Simulation summary

| Formula | Space group | Theory | Result |
|---|---|---|---|
| C5H9N3O2 | P21/c | r²SCAN+rVV10 shifted to the HSE06 gap | onset of direct absorption at 1 per μm 5.69 eV; computed onset above band gap 0.04 eV; onset of direct absorption at 10 per μm 5.75 eV; direct absorption at 589 nm 0.00 per μm; efficiency of an ideal solar cell 0.5 μm thick by direct absorption 0.0 % |
| Na2PuSbTe4 | No. 10 | r²SCAN+rVV10 | computed band gap 0.53 eV |